Task: estimate the GGA-PBEsol result for O3-NaCoO2 (R-3m) (+1% uniaxial strain along [1-100], other dimensions held) (remark: doubtful).
Answer: ε_s 11

Task: estimate the GGA-PBEsol result for LaHfSbO6 (P312, trigonal).
Answer: ε_s 17

Q: What does r2SCAN meta-GGA give for hexalithium uranate (Li6UO6) (R-3m, rhombohedral) (uniaxial [1-100] strain of +2%)?
A: The ε_s is 7.

Q: What does r2SCAN meta-GGA give for InAlO3 (R3c, rhombohedral)?
A: The ε_s is 13.

Task: estimate the GGA-PBEsol result for 2H-germanium carbide ((0001) in-plane biaxial strain of -1.5%).
Answer: ε_s 11

Task: estimate the r2SCAN meta-GGA result for HfOS (P213) (-3% uniaxial strain along [001]).
Answer: ε_s 15

Q: What does GGA-PBEsol give for 3R-copper indium oxide (remark: doubtful)?
A: The ε_s is 9.

Task: estimate the GGA-PBEsol result for Na4WO5 (I4, tetragonal).
Answer: ε_s 9

Q: What does r2SCAN+D3(BJ)-ATM give for C7H4BrNS (P21, monoclinic)?
A: The ε_s is 3.

Task: estimate the GGA-PBEsol result for LiNbS2 (P-6m2) (remark: doubtful).
Answer: ε_s 16

Task: estimate the GGA-PBEsol result for CsMg4SbBi2 (P4/mmm, tetragonal) (remark: doubtful).
Answer: ε_s 17

Task: estimate the GGA-PBEsol result for MgCdZn2O4 (Pm, monoclinic) ((010) in-plane biaxial strain of +2%) (remark: doubtful: the k-mesh, or the interpolation on it, may be too coarse).
Answer: ε_s 10

Q: What does GGA-PBEsol give for Sr2MgTe3 (P-3m1, trigonal)?
A: The ε_s is 14.

Q: What does GGA-PBEsol give for CdAl2O4 (R3m)?
A: The ε_s is 12.

Task: estimate the GGA-PBEsol result for TiSiC2 (P63mc, hexagonal) (shear strain of +3.6% between the [0001] and [11-20] directions) (remark: doubtful).
Answer: ε_s 24

Q: What does GGA-PBEsol give for LuSF (R-3m) (+1.12% shear strain between [0001] and [11-20])?
A: The ε_s is 15.